Computed values

MnGa (space group R-3m), vanadium on the manganese site (site 1 of 3), 1 in 13 | GGA-PBEsol (remark: doubtful) | mean density of states in a window of roughly ±0.4 eV centred on EF 0.826 states/eV per atom | spin polarization near the Fermi level 13.36 % | M_tot per cell 20.24 Bohr magnetons | largest on-site spin moment 2.005 Bohr magnetons
SrIrRhO6 (space group P312), neutral Vac(O) center, 27-atom cell, from the pure elements | SevenNet-0 (machine-learned potential) | formation energy 1.69 eV
Li2Ta3N5 (001) (space group C2/m), 9.6 Å film | GGA-PBEsol | work function 3.21 eV
PbFe2P4O14 (space group P-1), N(O) center (site 1 of 7), 1 in 28 | GGA-PBEsol (remark: not the ground state) | M_tot per cell 19 Bohr magnetons | largest on-site spin moment 3.950 Bohr magnetons